PET-OMat-S (machine-learned potential) run on Ge4 Pd1 Zr1 (space group No. 10) finished: V/N = 19.1 A^3/atom
DFT (PBEsol) run on Ag2InGaO4 (space group P312) finished: electron band mass = 0.30 m0
HSE06+D3 run on C2 N4 O4 S3 (space group No. 15) finished: computed band gap Eg = 2.80 eV
MS2 run on As4 Ca2 Ir3 (space group No. 99), [001] axis strained uniaxially by +1.5% (remark: doubtful) finished: density of states within about 0.2 eV of the Fermi energy = 0.399 states/eV per atom
PET-MAD-S 1.6+D3(BJ) (machine-learned potential) run on C2 Cl4 N3 P1 (space group No. 63), at p = 2 GPa (remark: without LO-TO splitting) finished: ω_max(Γ) = 1536 1/cm
HISS run on hexagonal nickel nitride, +3% (10-10) biaxial strain, out-of-plane dimension fixed finished: density of states within about 0.2 eV of the Fermi energy = 0.359 states/eV per atom, strain energy = 23.18 meV/atom, average in-plane stress (tensile positive) = 11.81 GPa
DFT (PBEsol) run on Cu2 O2 Sr1 (space group No. 141) finished: hole effective mass (harmonic mean over directions) = 0.685 m0
HISS run on Br5 Cs2 Ni1 (space group No. 123) finished: computed band gap Eg = 1.25 eV
r2SCAN+D3(BJ) run on C16H6Cl2N4 (space group No. 14) finished: shortest H–X distance (X in the first shell) = 1.081 Å, longest H–neighbour distance in the first coordination sphere = 1.083 Å
HISS run on Co1 Ta1 (space group No. 221) (remark: not the ground state) finished: density of states within about 0.2 eV of the Fermi energy = 0.163 states/eV per atom, spin polarization around the Fermi energy = 27.42 %, maximum site-projected spin moment = 1.897 Bohr magnetons
HSE12 run on As2 Ba1 Na4 (space group No. 166) finished: computed band gap Eg = 1.38 eV
DFT (r2SCAN) run on Cd1 Hg4 Se2 Te3 (space group No. 160), cell parameters taken from Hg4ZnSe2Te3 finished: average nearest-neighbor distance ⟨dNN⟩ = 2.726 Å, mean bond length between the Cd site and its 4 nearest neighbours = 2.715 Å
DFT (PBEsol) run on B5 Ga3 N6 Sb2 (space group No. 6), at p = 5 GPa finished: a = 4.981 Å, lattice constant b = 5.364 Å, c = 6.973 Å, theoretical density = 5.266 g/cm^3, average nearest-neighbor distance ⟨dNN⟩ = 1.616 Å, shortest B–X distance (X in the first shell) = 1.383 Å
hybrid DFT (HSE06) run on Ir2 Pd1 Si2 (space group No. 164) finished: V/N = 14.3 A^3/atom
DFT (PBEsol) run on Sb2 Se1 Y3 (space group No. 71) finished: B0 = 71 GPa
GW (G₀W₀@r2SCAN) run on C2N2Te3 (space group Pnma) finished: computed minimum direct energy gap = 3.113 eV